r2SCAN with HSE06 band edges predicts that a Rb vacancy in monoclinic RbBS3 in P21/c, No. 14 (remark: further charges may be stable) has a transition level above valence band (0/-1) of 0.89 eV and a transition level below conduction band (0/-1) of 2.58 eV.